First-principles data

| Compound | Symmetry | Case | Method | Remark | Result |
|---|---|---|---|---|---|
| low quartz (silicon(IV) oxide) | - | Te-on-O substitution, total magnetic moment 1 μB for q = +1 and 0 μB for q = 0 | HISS | such values missed their lab check | relaxation energy (charge +1, from the geometry of charge 0) 0.96 eV; Huang Rhys factor (charge +1, from the geometry of charge 0) 21; effective phonon energy (charge +1, along the +1/0 configuration coordinate) 35 meV; relaxation energy (charge 0, from the geometry of charge +1) 0.99 eV; Huang Rhys factor (charge 0, from the geometry of charge +1) 21; effective phonon energy (charge 0, along the +1/0 configuration coordinate) 36 meV |
| amorphous In-Ga-Zn-O (In:Ga:Zn = 2:2:1) | - | Ga atom (bonded to 4 O at 1.79 to 1.88 Å), defect-free quenched configuration #5 | r2SCAN meta-GGA | such values missed their lab check; a learned potential made the glass; the sign means little, as η is near 1 | quadrupole coupling C_Q of ⁷¹Ga -17.7 MHz; field-gradient asymmetry η 0.90 |
| aqueous [TiO(C2H3O2)(H2O)4]⁺ | - | distorted pentagonal bipyramidal, singlet, ligand bound by 2 carboxyl O; ligand, in any protonation state: acetate | ωB97M-V/SMD//B3LYP-D4 with no outer waters | - | Wiberg bond order from Ti to the ligand's carboxyl O 0.38; Wiberg bond order from Ti to oxo 2.02; lowest Wiberg bond order from Ti to water 0.18; highest Wiberg bond order from Ti to water 0.32 |
| Si(100)-(2×1) with Cl-Si-Si-Cl surface dimers (one Cl per dimer atom) | - | reaction PCl3 → PCl2* + Cl* (opening one of the surface's Si-Si bonds), lateral cell area 1.18 nm², under 10 Pa of gas | transition-state theory on r2SCAN+rVV10 | this method missed its lab check on sticking probabilities; the product can fall back, so it assumes a further step that takes 1 s | log10 of the net rate per site in s⁻¹, ignoring competing reactions (150 °C) -27.2; log10 of the net rate per site in s⁻¹, ignoring competing reactions (250 °C) -24.5; log10 of the net rate per site in s⁻¹, ignoring competing reactions (350 °C) -22.7; log10 of the net rate per site in s⁻¹, ignoring competing reactions (450 °C) -21.4 |
| bare Ru(0001) | - | surface Ru atom (bonded to H and 9 Ru; level with the adsorbate-free surface's top heavy atom; one of 4 alike) beside reacted Si2H6 (split into H2Si2 (on Ru) and 4 × H (on Ru)), coverage 0.99 per nm² | r2SCAN on r2SCAN+rVV10 geometries | other products may be lower | Bader charge of Ru (ground state) 0.01 e; Bader charge of Ru (with the core hole, counting its charge) -0.27 e; range of the initial-state Ru 3d5/2 shifts over the like atoms (highest less lowest) 0.05 eV |
| indium gallium zinc oxide | P2/m | Se-on-O substitution, ordered-cation cell, O site, neighbours 1 Ga + 3 In, d$_{avg}$ = 2.15 Å, M = 1 μB (q = +3), M = 0 μB (q = +2), metastable at q = +2 | HSE06 hybrid DFT | it has rearranged away from the named sites; one charge is never the lowest (negative U); an unsure charge correction; one vibration describes it poorly; such barriers missed their lab check, and real ones can be far lower | Marcus capture barrier (electron capture at charge +3) 0.21 eV; classical capture barrier from the configuration-coordinate curves (hole capture at charge +2) 0.08 eV; Marcus capture barrier (hole capture at charge +2) 0.11 eV |
| Sc(CH3NC(CH3)NCH2)(Me-amd)2 adsorbed on Sc/Si-terminated ScSi(010) (axes c < a < b) | - | Me-amd: N,N'-dimethylacetamidinate | rev-vdW-DF2 | the program warned about an electronic state | longest Sc-C bond length within the adsorbate 2.67 Å; longest C-C bond length within the adsorbate 1.51 Å |
| fluorinated (111) surface of bixbyite In$_2$O$_3$ bearing 3.4 bridging fluorine atoms per square nanometer | - | etch step *InF + *O + HF(g) + H2O(g) → *InF-F + *O-H + H2O(g) (HF splitting its H-F bond over InF and O, with H2O as the proton's relay), at a site with one In that starts bonded to O at 2.15, O at 2.16, O at 2.20, O at 2.25, O at 2.27 and F at 2.28 Å, 1.78 nm² cell | r2SCAN+rVV10 | not checked against measurements | co-adsorption energy of both molecules before reaction (negative if bound) -2.32 eV |
| solid Cu(C7H11N2)(C5H12Si) (C7H11N2 has SMILES CC([NH-])=CC1=NCCC1, C5H12Si has SMILES C=C[Si](C)(C)C) | - | molecular crystal in the P21/c structure, primitive cell of 4 formula units | rev-vdW-DF2 | this method missed its lab check on differences between like compounds; this functional's sublimation energies depend on the pseudopotentials | static sublimation energy (no vibrations) 114.5 kJ/mol; sublimation enthalpy at 298 K 109.7 kJ/mol; energy to separate the crystal into unrelaxed molecules 119.8 kJ/mol; energy change of a free molecule on relaxing from its shape in the crystal -5.3 kJ/mol |
| Si$_4$O$_5$N$_2$ on (001) silicon | - | Si atom (bonded to 4 Si at 2.35 to 2.37 Å; 8.9 Å into the Si from the interface) in a stack | HSE06 ΔSCF | atoms' shifts narrowly missed their lab check; one small model of the interface; the frozen core made Si's shifts 12% too large in test molecules | core-level Si 2p binding-energy shift (relative to the mean line inside the Si) -0.02 eV |
| disilicon dinitride oxide | Cmc2$_1$ | nitrogen–silicon divacancy (V$_{\mathrm{N}}$–V$_{\mathrm{Si}}$), charge +1, spin 1, about C1 symmetry, nucleus: Si with 1 O at 1.62 Å and 3 N at 1.72 to 1.74 Å, 1.72 Å from the atom with the most spin, mean of 2 alike | PBEsol on HSE06 geometries | the isotropic part lacks core polarization | isotropic ²⁹Si hyperfine coupling a 14.1 MHz; axial ²⁹Si hyperfine coupling b (A∥ = a + 2b) -0.35 MHz |
| m-hafnium(IV) oxide | - | P-on-Hf substitution, total magnetic moment 1 μB for q = 0 and 0 μB for q = -1 | DD-r2SCAN | one charge is never the lowest (negative U); such barriers missed their lab check, and real ones can be far lower | classical capture barrier from the configuration-coordinate curves (electron capture at charge 0) 0.63 eV; Marcus capture barrier (electron capture at charge 0) 0.68 eV |
| Sb interstitial in a-Ti$_{42}$C$_{17}$N$_{41}$ | - | atom relaxed after insertion at the largest voids, unweighted mean over sites | PBEsol on r2SCAN geometries | the same calculation in r2SCAN missed its lab check; a learned potential made the glass; some hops end in hardly any well; single hops understate the barrier to diffusion | barrier of the easiest single hop 1.69 eV; solution energy at the easiest hop's saddle (against bulk Sb) 2.79 eV |
| MoH2(cyclo[C(CHCH3)CHCHCHCH])(EtCp) adsorbed on Mo(110) | - | - | rev-vdW-DF2 | - | net Bader charge on the adsorbate -1.72 e; work function change on adsorption (one adsorbate per 1.75 nm²) -1.09 eV; highest harmonic wavenumber of the adsorbate 3149 cm-1 |
| adsorbate-free Cu(111) | - | reaction WCl5 → WCl4* + Cl* (dissociative adsorption), in-plane supercell area 0.88 nm² | rev-vdW-DF2//r2SCAN+rVV10 | r2SCAN+rVV10 missed its lab check on barriers | activation barrier (from the adsorbed state) 0.24 eV; transition-state energy (relative to the separated reactants) -1.67 eV; reverse barrier 0.35 eV |
| gaseous ZrH3 | - | name: zirconium trihydride | binary-encounter-Bethe (BEB) theory on Hartree-Fock orbitals with an ωB97M-V threshold | not checked against measurements; Hartree-Fock's electronic state may differ from DFT's | peak total electron-impact ionization cross section 6.81 Å²; electron energy at the peak of the ionization cross section 57 eV |